r²SCAN run on Y3RhGa3Si2 (P-62m), (10-10) surface, 11.8 Å film finished: work function = 3.08 eV
HSE06 run on MnNi3Ga, (110) film, about 8 Å thick (on the ordered crystal's own axes), with Au for the outermost Ni (remark: doubtful) finished: work function = 4.41 eV
r²SCAN run on VGe2O6(001) slab (C2/c), 7.8 Å thin film finished: work function = 7.14 eV
PBEsol run on Ti4CuAl3(11-20) slab (R3m), 4.3 Å thin film finished: work function = 3.87 eV